Q: What does r2SCAN give for tetragonal Pt2SrAs2 in I4/mmm, tetragonal?
A: The room-temperature resistivity is 28.0 μΩ cm.

Q: What does PBEsol give for cubic ZrSr6O8 in Fm-3m, cubic?
A: The incompressibility is 93 GPa.

Q: What does HSE06 give for monoclinic Mg4Se3Te in Cm, monoclinic (+1% strain along [010], no Poisson relaxation)?
A: The computed direct gap Eg,dir is 2.940 eV.

Q: What does r2SCAN give for rhombohedral Mo2VTi2 in R-3m, rhombohedral?
A: The enthalpy of formation is -0.07 eV/atom.